r2SCAN-L run on Au4 Pd1 Y1 in No. 216 finished: calculated band gap = 0.0 eV